When YPd2Cd (Fm-3m, cubic) is calculated with r2SCAN, the magnetization M is 0.00 μB/atom.

We ran r2SCAN on Pd6ZnSi2 (P-62m) and found that its formation energy from the elements is -0.55 eV atom⁻¹.

When Pd2Th3O8 (I4/mmm, tetragonal) is calculated with HSE06, the theoretical VBM–CBM gap is 2.50 eV.

When YbSb2O4Cl (Pnc2, orthorhombic) is calculated with r2SCAN (remark: the magnetic order is undecided), the magnetization M is 0.12 μB/atom.

When Li2IBr (Pmc21) is calculated with HSE06, the theoretical VBM–CBM gap is 5.43 eV.

When ZrGa3 (P63/mmc, hexagonal) is calculated with r2SCAN, the volumetric mass density is 7.32 g/cc, the cohesive energy of the solid is 3.94 eV atom⁻¹ and the total density of states (TDOS) at EF is 0.44 per eV per atom.

When K3VS4 (I-43m) is calculated with PBE, the formation energy from the elements is -1.15 eV atom⁻¹.

We ran r2SCAN on LiBaSF (P4/nmm, tetragonal) and found that its magnetization M is 0.00 μB/atom.